1. In<sub>3</sub>CuPt<sub>2</sub>La<sub>3</sub> (10-10) [P-62m], 20.0 Å slab: PBEsol work function 2.88 eV
2. Sn<sub>3</sub>ScMg<sub>2</sub>, (100) film, film thickness ca. 9 Å, Miller indices {110} in the underlying tetragonal lattice, Cd substitution at the outermost Mg positions: r2SCAN work function 4.12 eV
3. InNi<sub>2</sub>Mg, (10-10) film, roughly 11 angstroms thick, using the ordered phase's crystallographic axes, outermost indium atoms replaced by aluminum: r2SCAN work function 4.44 eV
4. K5LiSb2 [R-3m], (10-10) surface, 8.6 Å film: r2SCAN work function 2.47 eV
5. Mo<sub>2</sub>VTi<sub>2</sub>, (0001) film, roughly 14 angstroms thick, using the ordered phase's crystallographic axes, outermost titanium atoms replaced by scandium: r2SCAN work function 2.87 eV
6. MnAu4Ag [P4/mmm], (110) surface, 9.5 Å film: HSE06 (remark: not the ground state) work function 4.69 eV
7. GaZnFe<sub>4</sub> (100) [C2/m], 14.0 Å slab: HISS work function 3.85 eV
8. Ba2Ca3Ag2 [C2/m], (110) surface, 8.4 Å film: HSE03 work function 2.55 eV
9. RuMoHf<sub>2</sub> (110) [P4/mmm], 4.6 Å slab: r2SCAN work function 3.91 eV
10. D022 niobium trialuminide (100), 5.7 Å slab: r2SCAN work function 4.44 eV
11. Sn<sub>2</sub>In<sub>6</sub>Mg (10-11) [P-3m1], 8.2 Å slab: LDA work function 3.99 eV
12. ZnCuAs (0001) [P-3m1], 21.6 Å slab: MVS work function 5.50 eV
13. NiLaSi<sub>2</sub>, (11-20) film, ~8 Å thick, indexed on the ordered crystal's axes: HISS work function 3.72 eV
14. Al<sub>3</sub>ZnCo<sub>2</sub> (101) [P4/mmm], 5.5 Å slab: PBEsol work function 4.20 eV
15. VO (vanadium monoxide) [R-3m], (11-20) face, 7.9 Å slab: PBEsol (remark: doubtful) work function 3.41 eV
16. Ta3Ru [Fm-3m], (110) surface, 9.0 Å film: HSE06 work function 4.65 eV
17. AlAgY (11-20) [P-6m2], 11.4 Å slab: LDA (remark: doubtful: the cells may differ in a second way, such as a distortion that only some of them made, so their differences needn't come from the stated change) work function 4.04 eV
18. Ru<sub>2</sub>CeP<sub>2</sub> (100) [I4/mmm], 8.0 Å slab: r2SCAN+SOC work function 3.82 eV
19. ZrMoSe4, As substituting for Se (next to 2 Mo and 1 Zr) in a sheet, 1 in 24: PBEsol (remark: doubtful: a missing or small moment may come from starting with too little spin, or none) work function 5.34 eV
20. Ag<sub>4</sub>Sc (110) [I4/m], 4.6 Å slab: AM05 work function 3.91 eV
21. SnZnYb, (11-20) film, thickness ~9 Å, Si replacing the outermost Sn atoms: HSE06 work function 3.18 eV
22. ZnCu<sub>3</sub>Ca<sub>2</sub> (10-10) [P6<sub>3</sub>/mmc], 9.2 Å slab: PBEsol work function 2.69 eV
23. Ag<sub>2</sub>Ti (10-11) [P6/mmm], 11.1 Å slab: PBEsol work function 4.42 eV
24. CuPd<sub>2</sub> (001) [I4/mmm], 11.0 Å slab: r2SCAN+SOC work function 5.07 eV
25. Ga<sub>4</sub>Ca (100) [I4/mmm], 10.8 Å slab: PBEsol work function 3.97 eV
26. Co<sub>2</sub>YLa (010) [Amm2], 4.0 Å slab: optB86b-vdW (remark: doubtful) work function 3.00 eV
27. Ir<sub>3</sub>Y (100) [C2/m], 8.6 Å slab: vdW-DF-cx work function 3.99 eV
28. TaNiP [Pnma], (010) surface, 5.3 Å film: HSE06 work function 4.55 eV
29. CaBaSi (010) [Pnma], 5.0 Å slab: r2SCAN work function 1.97 eV
30. Pt<sub>3</sub>Ru (110) [P4/mmm], 7.7 Å slab: r2SCAN work function 5.50 eV
31. Ga2TeS, neutral Ga vacancy (next to 1 Ga and 3 S) in a sheet, 48-atom cell: PBEsol (remark: doubtful) work function 4.98 eV
32. GaNiRhMn (110) [F-43m], 4.2 Å slab: r2SCAN+rVV10 work function 4.57 eV